Compound	Space group	Case	Theory	Remark	Result
a-InGaZnO (In:Ga:Zn = 5:1:3)	-	Zn atom (bonded to 5 O; 3.49 Å from the defect) at an O vacancy (charge 0; the missing O was bonded to 2 In and 2 Zn; nearest metals Zn at 1.5 Å, In at 1.9 Å, In at 2.0 Å, Zn at 2.9 Å and Zn at 3.5 Å)	DFT-r2SCAN	not checked against measurements; a learned potential made the glass; the structure isn't a minimum in HSE06; with the core hole its sign may differ	initial-state Zn 1s binding-energy shift (relative to its element's mean in the defect-free film) -0.11 eV; initial-state Zn 1s binding-energy shift (relative to the same atom without the defect) -0.03 eV
reaction MoH2Cp2* → MoH2(cyclo[CCHCHCHCH])(Cp)* + H* on Mo(321) precovered with 1.8 (Cp) per nm²	-	supercell area of 1.67 nm²	rev-vdW-DF2	-	C-H distance in the transition state (breaking bond) 1.57 Å; magnitude of the transition state's imaginary frequency (rigid slab) 1035 cm-1; net Bader charge on the adsorbate in the transition state -2.38 e; zero-point correction to the forward barrier -0.11 eV
reaction Co(Me-amd)2* + H* → Co(Me-amd)* + HMe-amd* on Si-terminated CoSi2(111) precovered with 8.1 H per nm²	-	1.49 nm² cell, HMe-amd: N,N'-dimethylacetamidine, Me-amd: N,N'-dimethylacetamidinate	harmonic transition-state theory on RPBE//rev-vdW-DF2	it may split as it lands; the layer has a lower arrangement that the search missed; may be too fast, as any rise to the separated fragments isn't counted	log10 of the forward rate constant in s⁻¹ (200 °C, per site at unit coverages) 0.1; log10 of the forward rate constant in s⁻¹ (300 °C, per site at unit coverages) 2.3; log10 of the forward rate constant in s⁻¹ (400 °C, per site at unit coverages) 3.9
SiC (polytype 3C, space group F-43m, dopant V, Si-site dopant occupancy 3.12%, concentration 1.5×10²¹ cm⁻³)	-	regular array of uncharged dopant atoms, r2SCAN-optimized cell of the undoped host, site point group -42m, spin-orbit effects omitted	TASK on r2SCAN geometries	not checked against measurements; another form is close in energy, and other methods may prefer it	calculated mean energy of the lowest majority-spin V d level in the gap (above the valence band edge) 1.42 eV; calculated bottom of the lowest majority-spin V d level in the gap (above the valence band edge) 1.33 eV; calculated top of the lowest majority-spin V d level in the gap (above the valence band edge) 1.49 eV; filling of the lowest majority-spin V d level in the gap 100 %; share on V of the lowest majority-spin V d level in the gap 82 %
α-cristobalite SiO2(101) with 4.9 NH2 per nm²	-	etch step (*O)3Si(NH2) + H2O(g) → (*O)2Si(NH2)(OH) + *OH (H2O breaking the Si-O back bond), 1.63 nm² cell	r2SCAN+rVV10	the surface is metastable, as it has a lower form	zero-point correction to the activation barrier (from the adsorbed state) -0.09 eV; zero-point correction to the transition-state energy (relative to the separated reactants) 0.00 eV; zero-point correction to the adsorption energy before reaction 0.08 eV; zero-point correction to the reaction energy (from the separated reactants to the product) 0.10 eV
a-InGaZnO4 terminated by OH at an areal density of 6.9 nm⁻²	-	band of the Si-Cl stretch of Cl bonded to Si (mixed with the Si-Si stretch of Si bonded to three Cl and Si; the higher in wavenumber of 2 such; one mode per cell) at the reacting site after the step O-Si(SiCl3)Cl2* + H2O → O-Si(SiCl3)Cl(OH)* + HCl (earlier: Si2Cl6 binds at O-H and loses Cl as HCl; SiCl3 = trichlorosilyl), 1.2 nm² surface cell	DFT-PBEsol	not checked against measurements; one small patch, and a learned potential made the glass; another conformer than in r2SCAN+rVV10; the product may have lower forms	infrared intensity (per cell, field normal to the surface) 3.4 km/mol
zincblende BP	-	interstitial arsenic atom, defects of charge +1, ignoring scattering from mobile carriers	r2SCAN + T-matrix and Boltzmann transport	this method missed its lab check on dopants that give free carriers; rough, as it's largely extrapolated to long waves	lattice thermal conductivity at 300 K (1e21 defects/cm³) 32.7 W/(m K)
amorphous In-Ga-Zn oxide (In:Ga:Zn = 1:2:1)	-	Zn atom (bonded to 3 O and 1 H; to 4 O without the defect; 1.96 Å from the defect) at an O vacancy holding one H (charge -1; as H on metal; the missing O was bonded to 1 In, 1 Ga and 1 Zn; nearest metals Ga at 1.8 Å, Zn at 2.1 Å, In at 2.6 Å, Zn at 3.0 Å and Ga at 3.2 Å)	DFT-r2SCAN	such values missed their lab check; a learned potential made the glass; it may ionize in a larger cell; metals trap two of the electrons, and in HSE06 such forms are almost never as stable as charge +1	quadrupole coupling C_Q of ⁶⁷Zn 33.3 MHz; field-gradient asymmetry η 0.89
Gd-doped polar orthorhombic HfO2 (Pca2₁) with Gd on 6.25% of cation sites and charge-compensating vacancies on 1.56% of O sites	-	film orientation (111), biaxial strain +1%, one Hf30Gd2O63 SQS, switching path: uniform, via tetragonal	HSE06 on r2SCAN+rVV10 geometries	not checked against measurements	switching barrier 65.3 meV per formula unit
Si(100)-(2×1) saturated with coadsorbed NH2 and H (one of each per dimer, NH2 in a same-side arrangement along the row)	-	etch step (*Si)2(*SiH)Si(NH2) + HCl(g) → (*Si)2SiCl(NH2) + *SiH2 (HCl breaking the Si-Si dimer bond), cell area 1.18 nm²	HSE06-D3(BJ)//r2SCAN+rVV10 with a ωB97M-V cluster correction	r2SCAN+rVV10 missed its lab check on barriers; a higher saddle may lie on the way; a proton is already shared or passed in the adsorbed state	activation barrier (from the adsorbed state) 1.68 eV
Ru	P63/mmc	atomic B_ads on the (0001) face, unreconstructed, with the A step (close-packed, with a square microfacet), on the vicinal (01-19) surface with terraces 10.5 Å wide on average, between A and B steps in turn, one B per 8.1 Å of step, with B in the terrace's middle, in an hcp hollow, bonded to 3 Ru of the terrace	DFT-PBEsol	-	height above the unrelaxed terrace 1.14 Å; shortest B-Ru distance 2.01 Å
a free-standing (001) film of 6 cation layers cut from monoclinic (P21/c) ZrO2	-	2×1 cell, bare, doped with 2 Y for Zr and 1 O vacancy per 54 Å² cell, dopants in the second cation layer	r2SCAN on r2SCAN+rVV10 geometries	the same calculation in r2SCAN+rVV10 missed its lab check; includes a lasting rearrangement of the host; the doped film is only metastable with the dopants in the middle	segregation energy from the film's middle (negative if favorable) -0.565 eV per Y
H/AlN(0001), with the reaction site excluded from the H coverage	-	reaction InCH3(g) + NH2* → NH(InH(CH3))* (insertion in a surface bond) at a surface Al atom, 75% H coverage of the top-layer atoms, H bonded to a neighbouring Al, lateral cell area 1.00 nm²	r2SCAN+rVV10	the surface rearranged as it relaxed	zero-point correction to the activation barrier (from the adsorbed state) -0.19 eV; zero-point correction to the transition-state energy (relative to the separated reactants) -0.11 eV; zero-point correction to the adsorption energy before reaction 0.08 eV; zero-point correction to the reaction energy (from the separated reactants to the product) -0.05 eV
hexagonal La2O3	P-3m1	silicon atom occupying a lanthanum lattice site complexed with a zirconium atom occupying a lanthanum lattice site, charge +1, spin 1/2, about Cs symmetry, nucleus: Zr with 5 O at 2.04 to 2.45 Å and 1 Si at 3.09 Å, part of the defect and with the most spin	PBEsol on HSE06 geometries	hardly checked against measurements for such a metal; this charge is never the stable one; much of the isotropic part may be the PAW potential's error; the isotropic part is numerically unsure by about 3 MHz; the orbital term is left out, and may be large; the isotropic part lacks core polarization	isotropic ⁹¹Zr hyperfine coupling a -203 MHz
gas-phase addition W((CH3)3CN)2(N(CH3)2)2 + H2 → WH((CH3)3CNH)((CH3)3CN)(N(CH3)2)2	-	-	r2SCAN-D4//ωB97X-D3(BJ)	not checked against measurements	reaction enthalpy at 298 K 23.9 kJ/mol
reaction Al(C2H5)3* → Al(C2H5)2* + C2H5* on Al-terminated RuAl(100) precovered with 1.9 chd per nm²	-	1.61 nm² cell, chd: 1,3-cyclohexadiene	harmonic transition-state theory on optB88-vdW//rev-vdW-DF2	the same calculation in rev-vdW-DF2 missed its lab check on clean surfaces' barriers; the barrier may be too high, as the path starts above the reactants' lowest state; may be too fast, as any rise to the separated fragments isn't counted	log10 of the forward rate constant in s⁻¹ (200 °C) 4.7; log10 of the forward rate constant in s⁻¹ (300 °C) 6.3; log10 of the forward rate constant in s⁻¹ (400 °C) 7.5; log10 of the reaction probability per collision from the gas (300 °C, if the layer doesn't block it) 0.0